Computed values

| Formula | Space group | System | Functional | Remark | Result |
|---|---|---|---|---|---|
| amorphous phase of In-Ga-Zn-O with 3:2:1 cation stoichiometry | - | O atom (bonded to 2 In and 1 Ga; 3.23 Å from the defect) at an O vacancy (charge +2; the missing O was bonded to 2 In and 1 Ga; nearest metals In at 2.0 Å, In at 2.4 Å, Ga at 2.6 Å, Ga at 3.0 Å and Ga at 3.4 Å) | r²SCAN | such values missed their lab check; a learned potential made the glass | quadrupole coupling C_Q of ¹⁷O 4.58 MHz; field-gradient asymmetry η 0.63 |
| reaction Sc(Me-amd)2* + H* → Sc(Me-amd)* + HMe-amd* on Al/Sc-terminated Al3Sc(111) | - | HMe-amd: N,N'-dimethylacetamidine, Me-amd: N,N'-dimethylacetamidinate | RPBE//rev-vdW-DF2 | - | activation barrier from the separately adsorbed reactants 2.31 eV |
| (43-74) TB in h.c.p. Ru | - | - | RPBE | the same calculation in r2SCAN missed its lab check; a lower structure may exist; may depend on the cell's size | grain boundary energy 1.851 J/m² |
| free-standing (110) film of 10 cation layers cut from zinc blende (F-43m) AlN | - | indexed on a 4.4 × 4.4 × 4.4 Å cell, 2×2 cell, with 3 H2O taken up on each face per 54 Å² cell | r2SCAN on r2SCAN+rVV10 geometries | the same calculation in r2SCAN+rVV10 missed its lab check | surface energy (mean of both faces, relative to the crystal and free H2O at 0 K) -0.5 J/m²; energy change from the bare film (per H2O taken up, negative if favorable) -3.453 eV |
| anatase-phase TiO2 with 1 Ti replaced by In and 1 O replaced by Cl in a cell of 8 formula units | - | lowest arrangement found, stress-free, space group P1, the ideal anatase cell's axes a ≤ b | PBEsol on r2SCAN+rVV10 geometries | not checked against measurements; functionals give different forms of the anatase cell | mean Born effective charge of Cl along a -0.51 e; mean Born effective charge of Cl along b -2.40 e; mean Born effective charge of Cl along c -1.07 e; mean Born effective charge of O along a -3.05 e; mean Born effective charge of O along b -2.37 e; mean Born effective charge of O along c -2.62 e |
| dissociative attachment process e + C2F3Br → Br + C2F3⁻ in the gas phase | - | parent molecule: bromotrifluoroethylene | ωB97M-V//ωB97X-D3(BJ) | not checked against measurements | thermochemical threshold energy at 0 K 1.06 eV |
| gas-phase reaction Ti(CH2tBu)Cl3 → TiCl3 + CH2tBu | - | - | CCSD(T)//PBE0-D3(BJ) | - | bond dissociation enthalpy at 298 K 223.6 kJ/mol |
| the gas-phase reaction MoOCl4 + HOSiH2OSiH2OH → MoO(OSiH2OSiH2OH)Cl3 + HCl | - | second reactant: a molecular model of a pair of neighbouring silanols; surface modeled: silica | ωB97M-V//ωB97X-D3(BJ) | not checked against measurements; a proton relay through the neighboring OH wasn't searched, and can be far lower | activation enthalpy at 298 K (from separated reactants, singlet path) -1.3 kJ/mol |
| α-cristobalite SiO2(101) with 4.9 single silanols per nm² | - | etch step (*O)SiF3 + HF(g) → *OH + SiF4(g) (HF breaking the last Si-O back bond), 1.63 nm² cell | transition-state theory on RPBE//r2SCAN+rVV10 | r2SCAN+rVV10 missed its lab check on barriers | log10 of the rate of crossing the barrier in s⁻¹ (from the gas at 1 Torr, per free site, 25 °C) -13.7; log10 of the rate of crossing the barrier in s⁻¹ (from the gas at 1 Torr, per free site, 250 °C) -6.9; log10 of the rate of crossing the barrier in s⁻¹ (from the gas at 1 Torr, per free site, 600 °C) -3.2; log10 of the rate constant of crossing the barrier in s⁻¹ (from the adsorbed state, 25 °C) -7.5; log10 of the rate constant of crossing the barrier in s⁻¹ (from the adsorbed state, 250 °C) 0.9 |
| aqueous Zr-O scission with HF as the etching species (ZrF3-OZr(OH)3 cluster for ZrO2) | - | 3 further explicit waters, etchant at 1 mol/L, a path on which the metal first binds the new group | r2SCAN-D4/SMD//B3LYP-D4 | this method missed its lab check; another path, with a much lower barrier, may be taken instead; the metal has fewer neighbors than in many solids, so may react far more easily than its film; the metal may hold too few waters; ωB97M-V's barriers on metals are below measured ones; forms with a further bridge, which can be much lower, were left out | Gibbs energy barrier at 25 °C (largest rise from the reactants or any minimum reached first) 51.5 kJ/mol; log10 of the Eyring rate per bond in s⁻¹ (25 °C, 1 mol/L of etchant) 3.8 |
| Si-terminated NbSi2(10-12) slab with I substituted at one Si site 1.9 Å below the surface | - | - | rev-vdW-DF2 | this method missed its lab check on pure metals; metastable, as a structure with a displaced host atom lies over 1 eV lower | substitution energy (I taken from gaseous HI minus ½ H2, Si returned to solid Si) 2.29 eV; segregation energy (from the like site 4.1 Å deep, negative if this site is favored) -0.61 eV |
| Zr | P63/mmc | slip by 1/3[-1-123] on (11-22) | r²SCAN | - | slip vector length 6.091 Å |
| amorphous In-Ga-Zn oxide (In:Ga:Zn = 10:1:1) | - | O atom (bonded to 2 In and 1 Zn; to 3 In and 1 Zn without the defect; 2.51 Å from the defect) at interstitial H (charge -1; as a hydroxyl; nearest metals In at 2.5 Å, In at 2.6 Å, In at 2.8 Å, In at 2.8 Å and Zn at 3.4 Å) | r²SCAN | not checked against measurements; a learned potential made the glass; it may ionize in a larger cell; metals trap two of the electrons, and in HSE06 such forms are almost never as stable as charge +1; without the cell's charged background, about 0.2 eV higher per unit of positive charge; with the core hole its sign may differ | initial-state O 1s binding-energy shift (relative to its element's mean in the defect-free film) -0.51 eV; initial-state O 1s binding-energy shift (relative to the same atom without the defect) -0.65 eV |
| perovskite BaTiO3 with 1 Sc for Ti and 1 Ta for Ti in 8 formula units | - | lowest arrangement found, stress-free, space group Cm, pseudocubic axes a ≤ b ≤ c, single domain at 0 K and fixed strain | r2SCAN+rVV10 with PBEsol's Born charges and ε∞ | this method missed its lab check; the cell is polar, so this may be a frozen ferroelectric's response | mean static permittivity 52.2; static permittivity along a 63.6; static permittivity along b 63.6; static permittivity along c 29.2 |
| ligand redistribution SiCl4(g) + Al(C2H5)3(g) → SiCl3CH2CH3(g) + Al(C2H5)2Cl(g) | - | - | ωB97X-D3(BJ) | - | reaction entropy at 298 K and 1 bar 16.8 J/(mol K); zero-point contribution to the reaction enthalpy 5.1 kJ/mol |
| β-Ga2O3 | C2/m | vacancy of Ga, charge +2, spin 3/2, on the Ga site with 4 O at a mean 1.84 Å, about C1 symmetry, nucleus: Ga with 4 O at 1.83 to 1.87 Å, 6.17 Å from the atom with the most spin, mean of 2 alike | DD-PBE0 on HSE06 geometries | a lower, rearranged state exists; the state is in doubt; the ground state is unsure | quadrupole coupling eQVzz/h of ⁶⁹Ga -22.5 MHz; net spin on the atom (in its Voronoi cell) -0.005 electrons |
| initially bare Mo(110), after adsorbing 10.7 Cl per nm² | - | reaction Cl(g) → Cl(surface), 0.84 nm² cell | RPBE//r2SCAN+rVV10 | r2SCAN+rVV10 missed its lab check | mean reaction energy (from zero up to this coverage) -3.22 eV |
| clean (001) surface of C54-TiSi2 | - | MoCl5 adsorbed on a full inhibitor layer of trimethoxy(propyl)silane (bound by Si(nPr)(OMe)3 → SiC5H13O2* + CH3O*; 1.3 per nm²), 1.57 nm² cell, gas at 10 Pa | transition-state theory on rev-vdW-DF2//r2SCAN+rVV10 | not checked against measurements; its electronic state is in doubt; the inhibitors move aside, over an unknown barrier; the slab has a lower form; with estimated vibrations | log10 of the equilibrium fractional coverage by the intact molecule, ignoring reactions (400 °C) 0.0 |
| chlorine-passivated silicon (110) surface | - | reaction AsH3(g) + Cl* → AsH2* + HCl(g) (exchange with a surface group; the two bonds swap partners) at a surface Si atom, 1.25 nm² cell | HSE06-D3(BJ)//r2SCAN+rVV10 with a ωB97M-V cluster correction | not checked against measurements; includes the strain of a crowded layer | activation barrier (from the adsorbed state) 3.32 eV; transition-state energy (relative to the separated reactants) 3.14 eV |
| gas-phase reaction ZnMe(iBu) → ZnMe + iBu | - | - | ωB97M-V//PBE0-D3(BJ) | this method missed its lab check | bond dissociation enthalpy at 298 K 291.9 kJ/mol; Gibbs energy of reaction at 298 K and 1 bar 242 kJ/mol; Gibbs energy of reaction at 500 K and 1 bar 206 kJ/mol; Gibbs energy of reaction at 700 K and 1 bar 169 kJ/mol |
| isolated Rh atom on free-standing monolayer 1H-MoS2 stretched biaxially by 2%, with two closest-spaced S vacancies on opposite faces | - | - | HSE06+rVV10 on r2SCAN+rVV10 geometries | the same calculation in r2SCAN+rVV10 missed its lab check | binding energy (at its deepest site, against the free atom, positive if bound) 4.61 eV; energy relative to the free atom (at the transition state for passing through) -3.30 eV; energy relative to an adatom on the pristine sheet (at its deepest site) -1.86 eV; energy relative to an adatom on the pristine sheet (at the transition state for passing through) -0.55 eV |
| Ir on Zr's site in amorphous Ni50Zr50 | - | mean over sites | PBEsol on r2SCAN geometries | not checked against measurements; a learned potential made the glass; only 2 sites gave a value | substitution energy (against bulk Ir and bulk Zr) -0.71 eV |
| gaseous SiH(OEt)2 | - | name: diethoxohydridosilicon | ωB97M-V//ωB97X-D3(BJ) | - | Si 3p share of the extra electron's orbital in the relaxed anion 54 %; Si 3s share of the extra electron's orbital in the relaxed anion 23 %; O 2p share of the extra electron's orbital in the relaxed anion 9 %; H 1s share of the extra electron's orbital in the relaxed anion 9 %; root-mean-square radius of the extra electron's orbital in the relaxed anion 1.8 Å |
| defect complex of an oxygen vacancy and an added hydrogen atom near the a-HfO2/a-InGaZn4O7 heterointerface | - | 6.7 Å into the amorphous InGaZn4O7 from interface 1 | HSE06 | one site in one model; a lower structure may be missing; the passivant doesn't stay bonded at the defect; includes a wider rearrangement of the stack; its depth differs with its charge; not checked against measurements | binding energy (positive if bound) relative to interstitial H 5.8 Å into the amorphous InGaZn4O7 (Fermi level at the VBM of amorphous InGaZn4O7) 0.20 eV; binding energy (positive if bound) relative to interstitial H 5.8 Å into the amorphous InGaZn4O7 (Fermi level at mid-gap of amorphous InGaZn4O7) 0.20 eV; binding energy (positive if bound) relative to interstitial H 5.8 Å into the amorphous InGaZn4O7 (Fermi level at the CBM of amorphous InGaZn4O7) 0.20 eV |
| free-standing ZrO2 slab (parent phase: non-polar orthorhombic Pbcn, orientation: (011), cation layers: 8) | - | indexed on a 5.0 × 5.6 × 5.2 Å cell, with 3 H2O taken up on each face per 38 Å² cell | r2SCAN+rVV10 | not checked against measurements; the Pbcn crystal isn't quite a minimum; sensitive to the arrangement of H | change from the bulk in the spacing between cation layers 1 and 2 (counted from the face with the higher vacuum level) -1.7 %; change from the bulk in the spacing between cation layers 2 and 3 (counted from the face with the higher vacuum level) 1.3 %; change from the bulk in the spacing between cation layers 3 and 4 (counted from the face with the higher vacuum level) 0.9 %; change from the bulk in the spacing between cation layers 4 and 5 (counted from the face with the higher vacuum level) 0.2 %; change from the bulk in the spacing between cation layers 5 and 6 (counted from the face with the higher vacuum level) 0.5 %; change from the bulk in the spacing between cation layers 6 and 7 (counted from the face with the higher vacuum level) 2.0 % |
| the gas-phase dissociation CF3CHFCF3 → i-C3F7 + H | - | parent molecule: 1,1,1,2,3,3,3-heptafluoropropane | B2GP-PLYP-D3(BJ)//ωB97X-D3(BJ) | not checked against measurements | bond dissociation energy at 0 K 4.26 eV |
| gas-phase reaction RuO4 + Si(OH)(OSiH3)3 → RuO3(OSi(OSiH3)3)(OH) | - | second reactant: a molecular model of a lone silanol; surface modeled: silica | transition-state theory with Eckart tunneling on PW6B95-D3(BJ)//ωB97X-D3(BJ) | not checked against measurements | log10 of the rate constant in cm³ molecule⁻¹ s⁻¹ (100 °C, high-pressure limit) -31.0; log10 of the rate constant in cm³ molecule⁻¹ s⁻¹ (200 °C, high-pressure limit) -27.7; log10 of the rate constant in cm³ molecule⁻¹ s⁻¹ (300 °C, high-pressure limit) -25.6; log10 of the rate constant in cm³ molecule⁻¹ s⁻¹ (400 °C, high-pressure limit) -24.0 |
| amorphous phase of In-Ga-Zn-O with 1:2:1 cation stoichiometry | - | Zn atom (bonded to 5 O; 3.92 Å from the defect) at interstitial H (charge +1; as a hydroxyl; nearest metals Zn at 2.4 Å, Ga at 2.4 Å, In at 2.4 Å, Ga at 2.8 Å and In at 2.8 Å) | HSE06 on r2SCAN geometries | such values missed their lab check; a learned potential made the glass | quadrupole coupling C_Q of ⁶⁷Zn -17.2 MHz |
| gas-phase ion-pair formation e⁻ + SiH3Me → SiH2Me⁺ + H⁻ + e⁻ | - | - | ωB97M-V//ωB97X-D3(BJ) | not checked against measurements | thermochemical threshold energy at 0 K 10.40 eV |
| all-amorphous Al2O3-on-SiO2 stack | - | O atom (bonded to 3 Al at 1.77 to 1.88 Å; 2.3 Å from the defect's centre; 3.7 Å into the amorphous Al2O3 from the interface) at interstitial H (charge -1; 2.2 Å into the amorphous Al2O3 from the interface) in a stack | HSE06 ΔSCF | atoms' shifts narrowly missed their lab check; one small model of the interface; includes a wider rearrangement of the stack | core-level O 1s binding-energy shift (relative to the mean line inside the amorphous Al2O3 without the defect) -0.30 eV |
| uncovered Mo(110) vs. NH2/NH-terminated amorphous Si3N4 (4.3 and 4.3 per nm² respectively) | - | initial uptake of MoO2Cl2 after the inhibitor 1,2,4-triazole (100 Pa; a full layer wherever it stays), precursor at 10 Pa | transition-state theory on optB88-vdW//r2SCAN+rVV10 (no better than guessing on published processes) | r2SCAN+rVV10 missed its lab check on sticking probabilities; first steps on ideal surfaces, not a film's selectivity; one patch of a glass that a learned potential made; the slab has a lower form; this approach missed its lab check on selectivity; uptake on Mo(110) may be too high | log10 of the uptake rate on Mo(110) over that on Si3N4 (400 °C) 8.0 |
| CoCp(CO)2 adsorbed on Si0.5Ge0.5(100)-(2×1), with one H on each dimer atom | - | coverage 0.82 per nm², intact | r2SCAN+rVV10 in VASP | not checked against measurements; one random arrangement of the alloy | adsorption energy (negative if bound) -0.45 eV |